First-principles data

Calculations on BaIrSnGe [P4/nmm, #129] with DFT (r2SCAN) yield a position of the reflectivity dip of 440 nm and a dip reflectance of 36 %.
Calculations on TlPaCl5 [C2/c, #15] with r²SCAN+rVV10 shifted to the HSE06 gap yield a refractive index in the long-wavelength limit of 1.81, an electronic part of the relative permittivity (ε_el) of 3.26, a refractive index n (λ = 589 nm) of 1.84, a long-wavelength Δn of 0.059, an optical anisotropy Δn (589 nm) of 0.063 and a V_d of 39.
With DFT (r2SCAN), we obtain for BaVN3 [P21/m] an average Ba Bader charge of 1.49 e, an average V Bader charge of 1.84 e and an average N Bader charge of -1.11 e.
With r²SCAN+rVV10, we obtain for Cs3Pa3ZrTe8 [R-3m, #166] a cesium 5p occupation number per atom of 6.0, an occupied Cs 5p band center relative to the Fermi level of -10.08 eV, a protactinium 6d occupation number per atom of 2.6, a protactinium 5f occupation number per atom of 1.9, an occupied Pa 5f band center relative to the Fermi level of -0.73 eV and a zirconium 4d occupation number per atom of 2.9.
With DFT (r2SCAN), we obtain for LaMgSi [C2/m, #12] a N_5d(E_F) of La in states/(eV·La atom) of 0.81, a N_4f(E_F) of La in states/(eV·La atom) of 0.037 and a N_3p(E_F) of Si in states/(eV·Si atom) of 0.13.
With DFT (r2SCAN), we obtain for Ru-99 Mossbauer data on Ti2RuIr [P4/mmm, #123] a ruthenium isomer shift referenced to metallic ruthenium of -0.04 mm/s, a Ru quadrupole coupling constant of 0.15 mm/s, a principal component of the electric field gradient at the ruthenium site of 1.90 ×10²¹ V/m² and a Ru quadrupolar asymmetry parameter η_Q of 0.00.
With r²SCAN+rVV10, we obtain for Mg4In3Bi2 [P-1, #2] an average Mg Bader charge of 1.39 e, an average In Bader charge of -0.81 e and an average Bi Bader charge of -1.57 e.
Calculations on La2Mg4PdAg [Amm2, #38] with DFT (r2SCAN) yield an atomic volume of 24.6 Å^3/atom.
Calculations on FrKPo2 [P-6m2, #187] with r²SCAN+rVV10 shifted to the HSE06 gap yield an index of refraction at 589 nm for light polarized perpendicular to the c-axis of 2.01 and a refractive index along the c axis at 589 nm of 3.01.
Calculations on TiFeGe [I4/mmm] with DFT (r2SCAN) yield an Im ε_inter at ħω = 3 eV of 14 and an Im ε_inter at ħω = 5 eV of 9.7.
Calculations on Ba2Pd6CuSb [C2/m, #12] with DFT (r2SCAN) yield an Im ε_inter at ħω = 3 eV of 10 and an Im ε_inter at ħω = 5 eV of 4.2.
Calculations on Mg2Pd3Au4 [C2/m, #12] with DFT (r2SCAN) yield a plasma frequency ω_p of 5.69 eV, an rms Fermi velocity ⟨v_F²⟩^(1/2) of 8.16 ×10⁵ m/s, an interconnect figure of merit ρλ of 13.0 ×10⁻¹⁶ Ω m², a minimum plasma frequency of 5.32 eV, a Drude plasma energy (maximum over directions) of 5.87 eV and a resistivity × MFP along the best axis of 12.4 ×10⁻¹⁶ Ω m².
Calculations on Sr3Ga2Ge2 [Immm] with DFT (r2SCAN) yield a single-crystal elastic constant C44 of 28.0 GPa, a single-crystal elastic constant C55 of 31.7 GPa and a single-crystal elastic constant C66 of 38.1 GPa.
With DFT (r2SCAN), we obtain for Hf12Al3Sn [P4/mmm, #123] a density of states at the Fermi level with spin-orbit coupling of 0.75 per eV per atom.
Calculations on TiTaCu2Si4 [P4mm, #99] with DFT (r2SCAN) yield an unscreened free-carrier plasma energy ħω_p of 3.08 eV, a minimum principal-axis bare plasma energy ħω_p,min of 1.66 eV, a lowest-energy plasmon of 19.41 eV, a solar absorptance at zero transmittance of 46 %, a visible transmittance T_vis at a film thickness of 10 nm of 20 % and a width of the energy range where the principal components of Re ε differ in sign of 0.00 eV.
Calculations on InSiTe3 [C2/m, #12] with GW (G0W0 from r²SCAN) yield a calculated bandgap of 1.22 eV.